Formula, Symmetry, Case, Theory, Remark, Substitution energy E_sub [eV]
In2Ni, I4/mcm, "point defect Co(Ni), 1 out of 8", TPSS, doubtful: it includes the strain energy of another functional's geometry, 0.49